Calculated properties

* monoclinic Ba16Ga6O (barium gallium oxide) [C2, #5], (101) surface: r²SCAN E_vac − E_F 2.14 eV
* orthorhombic Hf2ZnN (hafnium zinc nitride) [Cmcm, #63], (021) surface: r²SCAN E_vac − E_F 3.90 eV
* Zr2CO [I41/amd], (102) surface: r²SCAN E_vac − E_F 2.52 eV
* tetragonal ZrNbGe (zirconium niobium germanide) [P4/nmm, #129], (111) surface: r²SCAN E_vac − E_F 4.23 eV
* SrSc2Hf2N5 [C2/m], (201) surface: r²SCAN E_vac − E_F 2.18 eV
* ZrIr2Zn [Fm-3m], (110) surface: r²SCAN E_vac − E_F 4.46 eV
* Ti3Co4Sb3 [Imm2], (100) surface: r²SCAN E_vac − E_F 4.42 eV
* tetragonal NaTe2 (sodium telluride) [I4/mcm, #140], (101) surface: r²SCAN E_vac − E_F 4.34 eV
* orthorhombic Sc2ZrGe3 (scandium zirconium germanide) [Pnma, #62], (010) surface: r²SCAN E_vac − E_F 3.59 eV
* rhombohedral Cs3C14 (cesium carbide) [R-3, #148], (0001) surface: r2SCAN+rVV10 E_vac − E_F 2.32 eV
* trigonal AsNbS2 [P-3m1, #164], (0001) surface: r²SCAN E_vac − E_F 6.17 eV
* MgNiPt5Au3 [C2/m], (001) surface: r²SCAN E_vac − E_F 5.23 eV
* hexagonal intermetallic TaPd3 [P63/mmc, #194], (0001) surface: LDA E_vac − E_F 5.19 eV
* BaEuO2 [R-3m], (10-14) surface: r²SCAN E_vac − E_F 2.24 eV
* orthorhombic RbMnZnAs2 (rubidium manganese zinc arsenide) [Pnma, #62], (101) surface: r²SCAN E_vac − E_F 3.59 eV
* trigonal AlGeLaTe [P-3m1, #164], (0001) surface: r2SCAN+rVV10 E_vac − E_F 5.95 eV
* orthorhombic Ta2NbCo3Si3 (tantalum niobium cobalt silicide) [Amm2, #38], (140) surface: r²SCAN E_vac − E_F 4.46 eV
* tetragonal intermetallic TaRe2 [I4/mmm, #139], (213) surface: r²SCAN E_vac − E_F 4.37 eV
* rhombohedral Sb7Te [R-3m, #166], (10-17) surface: r2SCAN+rVV10 E_vac − E_F 4.62 eV
* CoPt [P63/mmc], (0001) surface: r²SCAN E_vac − E_F 4.95 eV
* BaSrIr [P21/m], (10-1) surface: r2SCAN+rVV10 E_vac − E_F 2.61 eV
* ScTaC [F-43m], (100) surface: r²SCAN E_vac − E_F 3.24 eV
* tetragonal CsGe2Ir4LaSi2 [P4/mmm, #123], (001) surface: PBEsol E_vac − E_F 1.13 eV
* HfZrRu2 [Fm-3m], (211) surface: r²SCAN E_vac − E_F 3.41 eV
* rhombohedral Sc2TiTa2N5 (scandium titanium tantalum nitride) [R-3m, #166], (01-12) surface: r²SCAN E_vac − E_F 3.25 eV
* cubic Ni2ZnGe3 (nickel zinc germanide) [Pn-3m, #224], (211) surface, spin-restricted: r²SCAN E_vac − E_F 4.70 eV
* tetragonal intermetallic BaPtAu2Ga4 [P4/mmm, #123], (101) surface: PBEsol E_vac − E_F 3.08 eV
* cubic Ta3Re2C (tantalum rhenium carbide) [P4132, #213], (210) surface: r²SCAN E_vac − E_F 3.96 eV
* cubic NiIrP6 (nickel iridium phosphide) [Pn-3, #201], (100) surface: r²SCAN E_vac − E_F 5.34 eV
* monoclinic intermetallic Ti5Ga2 [P21/m, #11], (10-1) surface: PBEsol E_vac − E_F 3.95 eV
* Mg2NiIn8 [P4/mmm], (113) surface, no spin: r²SCAN E_vac − E_F 3.94 eV
* Ir2Si [P4/nmm], (001) surface: r²SCAN E_vac − E_F 4.97 eV